Computed values

Within r²SCAN+rVV10 on rev-vdW-DF2 geometries, an ordered monolayer of the thiol C7H8S (R-SH → RS* + H*, R = benzyl, H* on a surface anion) on alpha-phase Al2O3 with a clean exposed (0001) plane (remark: not checked against measurements; a small difference, which magnifies errors) is found to have an energy change per molecule added on taking the packing density from 2.56 to 3.41 per nm² (negative if energy is released) of -1.3 eV and an energy change per molecule added on taking the packing density from 3.41 to 5.11 per nm² (negative if energy is released) of -1.4 eV.